DFT results

* tetragonal Mg₂MnH₆ (space group No. 139): DFT-r2SCAN V/N 8 A^3/atom
* tetragonal Lu₅Ni₂Sb (space group No. 140): DFT-r2SCAN V/N 22 A^3/atom